First-principles data

Calculations on tetragonal ScMnAu4 [P4/mmm] with DFT-LDA yield a density of states within about 0.4 eV of the Fermi energy of 0.388 states/eV per atom, a near-E_F spin polarization of 0.95 % and a highest spin moment of any atom of 3.848 μB.

Calculations on V2MoCo9 [P-3m1] with r2SCAN meta-GGA yield a density of states within about 0.4 eV of the Fermi energy of 0.811 states/eV per atom, a maximum phonon frequency at Γ (simulation cell) of 317.6 1/cm and an energy of mixing ΔE_mix (reference states: VCo3 and MoCo3, both in space group Pm-3m) of 7.778 meV/atom.

Calculations on tetragonal Ca5Mg [P4/mmm] with revTPSS yield a density of states within about 0.4 eV of the Fermi energy of 1.073 states/eV per atom.

With LAK, we obtain for rhombohedral RhAl [R-3m] a density of states within about 0.4 eV of the Fermi energy of 0.304 states/eV per atom.

With SOGGA, we obtain for orthorhombic TiAgZnIn [Cmm2] a density of states within about 0.4 eV of the Fermi energy of 0.578 states/eV per atom.

With HSE06 hybrid DFT, we obtain for tetragonal Ir2PdGa3 [P4/mmm] a density of states within about 0.4 eV of the Fermi energy of 0.194 states/eV per atom.

With optB86b-vdW, we obtain for orthorhombic NbWMo3 [Cmcm] a density of states within about 0.4 eV of the Fermi energy of 0.500 states/eV per atom.

With AM05, we obtain for orthorhombic In2SnPb [F222] a density of states within about 0.4 eV of the Fermi energy of 0.489 states/eV per atom and an energy of mixing ΔE_mix (reference states: InSn and InPb, both in space group I41/amd) of 4.758 meV/atom.